Simulation summary

Formula & Case & Theory & Remark & Initial-state O 1s binding-energy shift (relative to its element's mean in the defect-free film) [eV] & Initial-state O 1s binding-energy shift (relative to the same atom without the defect) [eV] \\
\hline
amorphous In-Ga-Zn oxide (In:Ga:Zn = 4:2:3) & O atom (bonded to 2 In and 1 Ga; 3.71 Å from the defect) at an O vacancy (charge 0; the missing O was bonded to 1 In, 1 Ga and 2 Zn; nearest metals Ga at 1.5 Å, Zn at 1.7 Å, Zn at 2.1 Å, In at 2.4 Å and Zn at 3.4 Å) & DFT (r2SCAN) & not checked against measurements; a learned potential made the glass; with the core hole its sign may differ & -0.28 & -0.08 \\
amorphous multicomponent oxide with In, Ga and Zn cations in a mole ratio of 4:1:1 & O atom (bonded to 3 In; 3.14 Å from the defect) at interstitial H (charge -1; as a hydroxyl; nearest metals Zn at 2.3 Å, In at 2.6 Å, In at 2.6 Å, Zn at 2.9 Å and In at 3.0 Å) & DFT (r2SCAN) & not checked against measurements; a learned potential made the glass; it may ionize in a larger cell; metals trap two of the electrons, and in HSE06 such forms are almost never as stable as charge +1; without the cell's charged background, about 0.2 eV higher per unit of positive charge; with the core hole its sign may differ & -0.12 & -0.04 \\
amorphous Ga-Zn oxide (Ga:Zn = 1:2) & O atom (of a hydroxyl; neighbours Zn at 2.00 Å (which has 5 O), Zn at 2.03 Å (4 O); H at 0.974 Å; 0.97 Å from the defect) at interstitial H (charge -1; as a hydroxyl; nearest metals Zn at 2.4 Å, Zn at 2.4 Å, Zn at 2.7 Å, Zn at 2.9 Å and Ga at 3.3 Å) & DFT (r2SCAN) & not checked against measurements; a learned potential made the glass; metals trap two of the electrons, and in HSE06 such forms are almost never as stable as charge +1; includes a lasting rearrangement of the glass; without the cell's charged background, about 0.2 eV higher per unit of positive charge; with the core hole its sign may differ & -0.41 & -0.10 \\
amorphous In-Zn oxide (In:Zn = 5:1) & O atom (bonded to 3 In; to 4 In without the defect; 3.65 Å from the defect) at interstitial H (charge -1; as a hydroxyl; nearest metals In at 2.7 Å, In at 2.7 Å, In at 2.9 Å, In at 3.3 Å and In at 3.3 Å) & DFT (r2SCAN) & not checked against measurements; a learned potential made the glass; metals trap two of the electrons, and in HSE06 such forms are almost never as stable as charge +1; includes a lasting rearrangement of the glass; without the cell's charged background, about 0.2 eV higher per unit of positive charge; with the core hole its sign may differ & -0.43 & -0.28 \\
amorphous multicomponent oxide with In, Ga and Zn cations in a mole ratio of 1:3:2 & O atom (neighbours Zn at 1.89 Å (which has 4 O), Ga at 1.90 Å (5 O), Ga at 1.99 Å (3 O); 3.13 Å from the defect) at an O vacancy holding one H (charge -1; as H on metal; the missing O was bonded to 2 Ga and 1 Zn; nearest metals Ga at 1.5 Å, Ga at 1.6 Å, Zn at 2.0 Å, Ga at 3.5 Å and Zn at 3.5 Å) & DFT (r2SCAN) & not checked against measurements; a learned potential made the glass; metals trap two of the electrons, and in HSE06 such forms are almost never as stable as charge +1; without the cell's charged background, about 0.2 eV higher per unit of positive charge; with the core hole its sign may differ & -0.60 & -0.57 \\
amorphous In-Ga-Zn oxide (In:Ga:Zn = 1:4:1) & O atom (bonded to 1 In and 2 Ga; 2.44 Å from the defect) at an O vacancy holding one H (charge +1; as H on metal; the missing O was bonded to 2 Ga and 1 Zn; nearest metals Ga at 1.7 Å, Ga at 2.2 Å, Zn at 2.7 Å, Ga at 2.9 Å and Ga at 3.5 Å) & DFT (r2SCAN) & not checked against measurements; a learned potential made the glass; without the cell's charged background, about 0.2 eV higher per unit of positive charge; with the core hole its sign may differ & 0.38 & 0.58 \\
amorphous In2O3 & O atom (bonded to 3 In; 3.58 Å from the defect) at interstitial H (charge -1; as a hydroxyl; nearest metals In at 2.6 Å, In at 2.7 Å, In at 2.7 Å, In at 2.8 Å and In at 2.9 Å) & DFT (r2SCAN) & not checked against measurements; a learned potential made the glass; it may ionize in a larger cell; metals trap two of the electrons, and in HSE06 such forms are almost never as stable as charge +1; includes a lasting rearrangement of the glass; without the cell's charged background, about 0.2 eV higher per unit of positive charge; with the core hole its sign may differ & -0.17 & 0.14 \\
amorphous multicomponent oxide with In, Ga and Zn cations in a mole ratio of 2:3:1 & O atom (bonded to 2 In, 1 Ga and 1 Zn; 3.13 Å from the defect) at an O vacancy (charge +2; the missing O was bonded to 1 In and 2 Ga; nearest metals Ga at 1.9 Å, In at 2.0 Å, Ga at 2.2 Å, In at 2.9 Å and Ga at 3.6 Å) & DFT (r2SCAN) & not checked against measurements; a learned potential made the glass; includes a lasting rearrangement of the glass; without the cell's charged background, about 0.2 eV higher per unit of positive charge; with the core hole its sign may differ & 0.47 & 0.42 \\
amorphous multicomponent oxide with In, Ga and Zn cations in a mole ratio of 10:1:1 & O atom (neighbours Ga at 1.81 Å (which has 4 O), Zn at 1.88 Å (4 O), In at 2.15 Å (5 O); 3.6 Å from the defect) at an O vacancy (charge 0; the missing O was bonded to 2 In and 1 Ga; nearest metals In at 1.7 Å, Ga at 1.8 Å, In at 2.6 Å, Zn at 3.7 Å and Ga at 3.8 Å) & DFT (r2SCAN) & not checked against measurements; a learned potential made the glass; with the core hole its sign may differ & 0.08 & -0.36 \\
amorphous gallium zinc oxide with an atomic Ga:Zn ratio of 5:1 & O atom (bonded to 3 Ga; 2.64 Å from the defect) at an O vacancy holding one H (charge +1; as H on metal; the missing O was bonded to 3 Ga; nearest metals Ga at 1.7 Å, Ga at 1.8 Å, Ga at 2.6 Å, Ga at 3.3 Å and Ga at 3.4 Å) & DFT (r2SCAN) & not checked against measurements; a learned potential made the glass; includes a lasting rearrangement of the glass; without the cell's charged background, about 0.2 eV higher per unit of positive charge; with the core hole its sign may differ & 0.33 & 0.32 \\
amorphous indium gallium oxide with an atomic In:Ga ratio of 3:1 & O atom (bonded to 1 In and 3 Ga; 2.74 Å from the defect) at an O vacancy holding one H (charge -1; as H on metal; the missing O was bonded to 3 In and 1 Ga; nearest metals In at 1.9 Å, In at 2.0 Å, Ga at 2.1 Å, In at 2.7 Å and Ga at 3.7 Å) & DFT (r2SCAN) & not checked against measurements; a learned potential made the glass; it may ionize in a larger cell; metals trap two of the electrons, and in HSE06 such forms are almost never as stable as charge +1; without the cell's charged background, about 0.2 eV higher per unit of positive charge; with the core hole its sign may differ & 0.12 & 0.15 \\
amorphous indium zinc oxide with an atomic In:Zn ratio of 1:3 & O atom (bonded to 4 Zn; 2.81 Å from the defect) at an O vacancy with one H 3.2 Å away (charge -1; as H on metal; the missing O was bonded to 4 Zn; the metals nearest to the vacant site are Zn at 1.5 Å, Zn at 1.6 Å, Zn at 2.0 Å, Zn at 2.7 Å and Zn at 3.2 Å) & DFT (r2SCAN) & not checked against measurements; a learned potential made the glass; it may ionize in a larger cell; metals trap two of the electrons, and in HSE06 such forms are almost never as stable as charge +1; without the cell's charged background, about 0.2 eV higher per unit of positive charge; with the core hole its sign may differ & 0.13 & -0.10 \\